DFT results

1. Ru(0001), with a quarter layer of O in hcp hollows (2×2), S atom (bonded to H and C, and to Ru of the surface; donating an H bond to O) of intact adsorbed EtSH, coverage 0.99 per nm²: r²SCAN+rVV10 bond length S-H 1.35 Å, bond length S-C 1.84 Å, bond length S-Ru (to the surface) 2.39 Å, hydrogen-bond length from H to its acceptor (donated to O) 2.20 Å, height above the adsorbate-free surface's top heavy atom 1.2 Å
2. clean (110) surface of RuAl, S atom (bonded to H and C, and to 2 Ru of the surface) of intact adsorbed EtSH, adsorption density 1.00 nm⁻²: r²SCAN+rVV10 (remark: at best metastable, as a reacted form is lower) bond length S-H 1.36 Å, bond length S-C 1.84 Å, bond length S-Ru (to the surface) 2.29 Å, height above the adsorbate-free surface's top heavy atom 1.9 Å